Calculated properties

When orthorhombic ZrAl₄GeS₁₀ [Amm2, orthorhombic] (ε_biax = -0.5% in the (100) plane) is calculated with DFT-r2SCAN (remark: doubtful), the average electron effective mass is 0.92 m_e.
When PbZnS2 [P3m1] (at 2 GPa) is calculated with DFT (LDA), the average electron effective mass is 0.41 m_e.
We ran DFT-HSE06 on NaB6C [Amm2] (+3% biaxial strain in the (001) plane) and found that its average electron effective mass is 0.35 m_e.
When gamma-MgH2 [Pbcn] (-1.6% uniaxial strain along [010]) is calculated with r²SCAN+D4, the average electron effective mass is 0.53 m_e.
When hexagonal PdMgO₃ [P6₃/mmc, hexagonal] is calculated with AM05, the average electron effective mass is 1.62 m_e.
When monoclinic S [C2/c, monoclinic] (at p = 6 GPa) is calculated with rev-vdW-DF2, the average electron effective mass is 0.60 m_e.
When Ga4Al4Te3SeS4 [P3m1] (-3% uniaxial strain along [11-20]) is calculated with HSE06+D3, the average electron effective mass is 0.53 m_e.
When rhombohedral HgCd₆S₇ [R3m, rhombohedral] is calculated with DFT-r2SCAN, the average electron effective mass is 0.13 m_e.